First-principles data

crystal  space group  case  theory  remark  result
sodium indium bromide (Na₄InBr₅)  I4/m  (110)-oriented surface, 13.5 Å film  PBEsol  -  theoretical band gap 2.48 eV
Y2Cu2Ga  Cmmm  (110) surface, 11.6 Å film  vdW-DF  doubtful: it includes the strain energy of another functional's geometry  surface energy 1.37 J/m2